Within optB88-vdW//r²SCAN+rVV10, the reaction Hf(OtBu)4 → C16H35HfO4* + H* (by C-H scission; Hf(OtBu)4 = tetrakis(tert-butoxo)hafnium) at a full inhibitor layer of bis(dimethylamino)dimethylsilane (bound by SiMe2(NMe2)2 → SiC4H12N* + C2H6N*; 1.3 per nm²), less one molecule per cell, on clean (110) facet of W (in-plane cell area 1.48 nm²) (remark: not checked against measurements; crowded by its periodic images) is found to have an activation barrier (from the adsorbed state) of 0.88 eV.